Relaxed structures from a DFT study of Zr on Hf's site next to interstitial O in HfO2 (Pca21)

They can include metastable forms, forms that only their symmetry keeps from distorting, and reference structures, such as a clean host or a free molecule. Many lattices were held, and may come from another functional. Learned potentials proposed many of the starting structures, and made any amorphous part.

A supercell with the defect (47 Hf, 97 O and 1 Zr atoms, charge +1, net moment 1 μB), relaxed in HSE06:
145
Lattice="-5.2461 -10.0602 5.0588 -5.2461 5.0301 -10.1176 5.2461 -5.0301 -10.1176" pbc="T T T"
Hf -0.184 -1.183 -17.703
O -1.401 -4.875 -16.449
O -1.413 0.179 -16.437
O -0.715 -2.18 -15.896
Hf -2.443 -6.206 -15.168
Hf 0.165 -3.84 -15.158
Hf -2.462 -1.177 -15.174
O -3.835 -5.219 -13.935
O -1.207 -4.86 -13.922
O -3.864 -0.19 -13.923
O -1.238 0.189 -13.913
O -4.546 -7.896 -13.359
O -1.921 -7.224 -13.374
O -4.547 -2.86 -13.364
O 0.705 -2.842 -13.354
O -1.922 -2.169 -13.376
Hf -2.796 -3.862 -12.655
Hf -2.805 1.157 -12.651
Hf -2.826 -8.906 -12.63
Hf -5.425 -6.209 -12.648
Hf -0.175 -6.208 -12.623
Hf 2.442 -3.805 -12.579
Hf -0.177 -1.159 -12.646
O -4.043 -10.266 -11.376
O -1.412 -9.877 -11.372
O -4.031 -5.23 -11.418
O 1.206 -5.209 -11.358
O -1.413 -4.86 -11.407
O 3.837 -4.834 -11.361
O -4.029 -0.207 -11.391
O -1.404 0.199 -11.379
O -5.952 -2.168 -10.86
O -0.7 -2.177 -10.878
O -3.344 -7.923 -10.838
O -5.954 -7.204 -10.836
O -0.707 -7.214 -10.826
O -3.318 -2.897 -10.831
O 1.914 -2.846 -10.805
O -3.33 2.143 -10.839
Hf -2.447 -6.257 -10.172
Hf -5.093 -3.864 -10.151
Hf -2.455 -11.228 -10.095
Hf -5.095 -8.897 -10.109
Hf 0.176 -8.904 -10.118
Hf 2.796 -6.204 -10.102
Hf 0.175 -3.842 -10.112
Hf -2.44 -1.192 -10.126
Hf -5.073 1.155 -10.113
O -3.848 -10.24 -8.85
O -3.872 -5.307 -8.928
O -1.201 -4.904 -8.917
O -6.452 0.178 -8.856
O -1.216 -9.862 -8.848
O 1.41 -5.222 -8.844
O -6.455 -4.841 -8.837
O 4.024 -4.839 -8.843
O -3.834 -0.215 -8.844
O -1.222 0.156 -8.848
O -4.506 -2.877 -8.356
O -1.842 -2.254 -8.412
O -1.925 -12.203 -8.272
O -4.565 -7.902 -8.293
O 0.7 -7.904 -8.299
O -7.166 -7.198 -8.285
O -1.935 -7.189 -8.302
O 3.324 -7.205 -8.295
O 0.711 -2.87 -8.289
O -7.135 -2.177 -8.305
O -4.534 2.158 -8.305
Hf -2.75 -3.999 -7.828
Hf -0.17 -11.22 -7.581
Hf -2.808 -8.876 -7.581
Hf 2.454 -8.899 -7.58
Hf -5.433 -6.215 -7.57
Hf -0.158 -6.229 -7.585
Hf -8.042 -3.852 -7.577
Hf 2.454 -3.86 -7.581
Hf -5.402 -1.189 -7.596
Hf -0.161 -1.179 -7.579
Hf -2.81 1.165 -7.579
O -4.045 -5.047 -6.364
O -1.443 -4.796 -6.375
O -4.028 -10.234 -6.315
O 1.217 -10.246 -6.328
O -1.405 -9.845 -6.317
O -9.281 -5.213 -6.304
O 1.203 -5.215 -6.325
O -6.698 -4.874 -6.293
O -3.018 -2.502 -6.329
O -4.029 -0.162 -6.296
O -1.34 0.262 -6.328
O -0.704 -12.221 -5.773
O 1.911 -7.892 -5.782
O -3.358 -7.841 -5.791
O -0.711 -7.169 -5.768
O -8.557 -2.864 -5.766
O 1.922 -2.866 -5.762
O -5.873 -2.217 -5.778
O -3.311 2.16 -5.752
O -5.944 -7.175 -5.74
O -0.682 -2.12 -5.719
Hf 0.173 -8.876 -5.059
Hf -2.461 -6.17 -5.07
Hf 0.177 -3.844 -5.06
O -3.37 -2.833 -5.108
Hf 0.163 -13.911 -5.044
Hf -2.44 -11.21 -5.049
Hf -5.083 -8.888 -5.042
Hf -7.743 -6.247 -5.036
Hf -5.246 -3.965 -4.973
Zr -2.345 -0.941 -4.931
O -3.84 -10.25 -3.794
O -1.217 -9.864 -3.792
O -3.896 -5.252 -3.806
O -9.111 -5.234 -3.785
O -6.533 -4.897 -3.751
O -1.254 -4.805 -3.819
O -1.173 0.264 -3.753
O -3.836 -0.152 -3.739
O -1.931 -7.181 -3.27
O -1.922 -12.225 -3.248
O -4.551 -7.919 -3.214
O -7.166 -7.228 -3.23
O 0.701 -2.865 -3.234
O -4.623 -2.935 -3.127
O -1.915 -2.104 -3.139
Hf -2.784 -8.886 -2.533
Hf -5.423 -6.24 -2.488
Hf -0.188 -6.195 -2.547
Hf -2.82 -3.847 -2.509
Hf -0.151 -1.184 -2.476
O -3.999 -10.255 -1.266
O -1.402 -9.871 -1.262
O -4.013 -5.231 -1.266
O -1.402 -4.831 -1.275
O -3.305 -7.885 -0.72
O -5.931 -7.175 -0.671
O -3.317 -2.872 -0.693
O -0.679 -2.161 -0.672
Hf -2.446 -11.235 0.012
Hf -5.008 -8.856 0
Hf -2.434 -6.191 0.005
O -3.83 -10.243 1.274
O -3.831 -5.22 1.26
O -4.513 -7.87 1.818
